Simulation summary

r2SCAN + T-matrix and Boltzmann transport gives Al-site Zr (Zr_{Al}) in sapphire (Al2O3) (charge +1, no free-carrier scattering, 1e20 defects/cm³) (remark: this method missed its lab check on dopants that give free carriers; the defect's scattering is probably a little low) a mean phonon-defect scattering rate τ⁻¹ at a frequency of 2 THz of 1.2 ns⁻¹, a mean phonon-defect scattering rate τ⁻¹ at a frequency of 3 THz of 12 ns⁻¹, a mean phonon-defect scattering rate τ⁻¹ at a frequency of 4 THz of 220 ns⁻¹, a mean phonon-defect scattering rate τ⁻¹ at a frequency of 6 THz of 130 ns⁻¹, a mean phonon-defect scattering rate τ⁻¹ at a frequency of 8 THz of 110 ns⁻¹ and a mean phonon-defect scattering rate τ⁻¹ at a frequency of 12 THz of 140 ns⁻¹.
r2SCAN + T-matrix and Boltzmann transport gives C-site F (F_{C}) in 4H-SiC (4H polytype, hexagonal (h) C site, charge +1, F relaxed off the site, no free-carrier scattering, 1e20 defects/cm³) (remark: this method missed its lab check on dopants that give free carriers; the defect's scattering is probably a little low) a mean phonon-defect scattering rate τ⁻¹ at a frequency of 2 THz of 0.94 ns⁻¹, a mean phonon-defect scattering rate τ⁻¹ at a frequency of 3 THz of 7.6 ns⁻¹, a mean phonon-defect scattering rate τ⁻¹ at a frequency of 4 THz of 180 ns⁻¹, a mean phonon-defect scattering rate τ⁻¹ at a frequency of 6 THz of 190 ns⁻¹, a mean phonon-defect scattering rate τ⁻¹ at a frequency of 8 THz of 110 ns⁻¹ and a mean phonon-defect scattering rate τ⁻¹ at a frequency of 12 THz of 100 ns⁻¹.
PBEsol (partly with r2SCAN force constants) + T-matrix and Boltzmann transport predicts that interstitial Zn (Zn_{i}) in cubic GaAs (charge +2, no free-carrier scattering, 1e20 defects/cm³) (remark: the same calculation in r2SCAN missed its lab check on dopants that give free carriers; the defect's scattering is probably a little low) has a mean phonon-defect scattering rate τ⁻¹ at a frequency of 0.5 THz of 0.031 ns⁻¹, a mean phonon-defect scattering rate τ⁻¹ at a frequency of 1 THz of 1.2 ns⁻¹, a mean phonon-defect scattering rate τ⁻¹ at a frequency of 1.5 THz of 75 ns⁻¹, a mean phonon-defect scattering rate τ⁻¹ at a frequency of 2 THz of 71 ns⁻¹, a mean phonon-defect scattering rate τ⁻¹ at a frequency of 3 THz of 45 ns⁻¹ and a mean phonon-defect scattering rate τ⁻¹ at a frequency of 4 THz of 48 ns⁻¹.
HSE06 (partly with r2SCAN force constants) + T-matrix and Boltzmann transport predicts that substitutional Sb (Sb_{C}) in diamond (C) (neutral, 1 unpaired electron, 1e20 defects/cm³) (remark: the same calculation in r2SCAN missed its lab check; leaves out scattering by the defect's spin or reorientation; rough, as its electronic state depends on the k-points; the force constants are rough) has a mean phonon-defect scattering rate τ⁻¹ at a frequency of 4 THz of 14 ns⁻¹, a mean phonon-defect scattering rate τ⁻¹ at a frequency of 6 THz of 910 ns⁻¹, a mean phonon-defect scattering rate τ⁻¹ at a frequency of 8 THz of 140 ns⁻¹, a mean phonon-defect scattering rate τ⁻¹ at a frequency of 12 THz of 86 ns⁻¹, a mean phonon-defect scattering rate τ⁻¹ at a frequency of 16 THz of 160 ns⁻¹ and a mean phonon-defect scattering rate τ⁻¹ at a frequency of 24 THz of 140 ns⁻¹.
r2SCAN + T-matrix and Boltzmann transport predicts that In-site Be (Be_{In}) in zinc-blende InP (F-43m) (charge -1, no free-carrier scattering, 1e20 defects/cm³) (remark: this method missed its lab check on dopants that give free carriers; the defect's scattering is probably a little low) has a mean phonon-defect scattering rate τ⁻¹ at a frequency of 0.5 THz of 0.052 ns⁻¹, a mean phonon-defect scattering rate τ⁻¹ at a frequency of 1 THz of 1.1 ns⁻¹, a mean phonon-defect scattering rate τ⁻¹ at a frequency of 1.5 THz of 7.8 ns⁻¹, a mean phonon-defect scattering rate τ⁻¹ at a frequency of 2 THz of 35 ns⁻¹ and a mean phonon-defect scattering rate τ⁻¹ at a frequency of 3 THz of 76 ns⁻¹.
PBEsol (partly with r2SCAN force constants) + T-matrix and Boltzmann transport predicts that Al-site Zr (Zr_{Al}) in w-AlN (charge +1, no free-carrier scattering, 1e20 defects/cm³) (remark: the same calculation in r2SCAN missed its lab check on dopants that give free carriers; the defect's scattering is probably a little low) has a mean phonon-defect scattering rate τ⁻¹ at a frequency of 2 THz of 2.1 ns⁻¹, a mean phonon-defect scattering rate τ⁻¹ at a frequency of 3 THz of 29 ns⁻¹, a mean phonon-defect scattering rate τ⁻¹ at a frequency of 4 THz of 250 ns⁻¹, a mean phonon-defect scattering rate τ⁻¹ at a frequency of 6 THz of 120 ns⁻¹, a mean phonon-defect scattering rate τ⁻¹ at a frequency of 8 THz of 84 ns⁻¹ and a mean phonon-defect scattering rate τ⁻¹ at a frequency of 12 THz of 57 ns⁻¹.
HSE06 (partly with r2SCAN force constants) + T-matrix and Boltzmann transport predicts that Ge-site Hf (Hf_{Ge}) in zinc-blende Ge0.5Si0.5 (ordered model, neutral, Hf relaxed off the site, 1e20 defects/cm³) (remark: the same calculation in r2SCAN missed its lab check; from a small supercell, whose images affect the defect strongly; the real, disordered material conducts heat much less well) has a mean phonon-defect scattering rate τ⁻¹ at a frequency of 0.5 THz of 0.084 ns⁻¹, a mean phonon-defect scattering rate τ⁻¹ at a frequency of 1 THz of 2.6 ns⁻¹, a mean phonon-defect scattering rate τ⁻¹ at a frequency of 1.5 THz of 77 ns⁻¹, a mean phonon-defect scattering rate τ⁻¹ at a frequency of 2 THz of 160 ns⁻¹, a mean phonon-defect scattering rate τ⁻¹ at a frequency of 3 THz of 130 ns⁻¹ and a mean phonon-defect scattering rate τ⁻¹ at a frequency of 4 THz of 90 ns⁻¹.
PBEsol (partly with r2SCAN force constants) + T-matrix and Boltzmann transport predicts that La on Mg's site in MgO (Fm-3m) (charge +1, no free-carrier scattering, 1e20 defects/cm³) (remark: the same calculation in r2SCAN missed its lab check on dopants that give free carriers; the defect's scattering is probably a little low) has a mean phonon-defect scattering rate τ⁻¹ at a frequency of 2 THz of 3.7 ns⁻¹, a mean phonon-defect scattering rate τ⁻¹ at a frequency of 3 THz of 71 ns⁻¹, a mean phonon-defect scattering rate τ⁻¹ at a frequency of 4 THz of 370 ns⁻¹, a mean phonon-defect scattering rate τ⁻¹ at a frequency of 6 THz of 91 ns⁻¹, a mean phonon-defect scattering rate τ⁻¹ at a frequency of 8 THz of 150 ns⁻¹ and a mean phonon-defect scattering rate τ⁻¹ at a frequency of 12 THz of 250 ns⁻¹.
PBEsol (partly with r2SCAN force constants) + T-matrix and Boltzmann transport predicts that Zn-site As (As_{Zn}) in B4 ZnO (charge +3, no free-carrier scattering, 1e20 defects/cm³) (remark: the same calculation in r2SCAN missed its lab check on dopants that give free carriers; the defect's scattering is probably a little low) has a mean phonon-defect scattering rate τ⁻¹ at a frequency of 1.5 THz of 4.8 ns⁻¹, a mean phonon-defect scattering rate τ⁻¹ at a frequency of 2 THz of 31 ns⁻¹, a mean phonon-defect scattering rate τ⁻¹ at a frequency of 3 THz of 120 ns⁻¹ and a mean phonon-defect scattering rate τ⁻¹ at a frequency of 4 THz of 94 ns⁻¹.